r2SCAN+rVV10 run on 2D layered perovskite Cs3Sb2I9 finished: effective hole mass m_h* along the direction of largest mass = 1.54 mₑ, separation ΔE between the top valence band and the next lower band at the hole band edge = 0.74 eV, minimum energy separation to the next conduction band for states near the CBM = 0.67 eV, smallest energy separation to the next band among states near the valence band maximum = 0.50 eV, highest conduction- or valence-band effective mass m* in any direction = 1.54 mₑ, larger of the electron and hole density-of-states effective masses = 2.43 mₑ
DD-RSH-CAM with spin-orbit coupling run on In(H2PO2)3 (space group R-3) finished: theoretical smallest vertical gap relative to the band gap E_g, both from DD-RSH-CAM = 0.23 eV
r2SCAN+rVV10 run on B2 CsF finished: theoretical band gap = 6.72 eV [observed: CsF (Fm-3m): band gap = 9.8 eV (single crystal, direct)]
r2SCAN+rVV10 run on ordered Sr1.5Ca0.5Pt (space group P-4m2) finished: ΔH_f = -0.68 eV per atom